Simulation summary

rev-vdW-DF2 gives the reaction Ru(EtCp)2* → Ru(cyclo[C(CHCH3)CHCHCHCH])(EtCp)* + H* on Ru(0001) precovered with 7.5 NH per nm² (A = 1.59 nm²) a d(C–H) at the transition state for the bond being cleaved of 1.57 Å, a TS imaginary mode frequency with a frozen slab (absolute value) of 951 cm^-1, a net adsorbate charge at the transition state from Bader analysis of -0.23 e and a zero-point energy correction to the forward activation energy of -0.19 eV.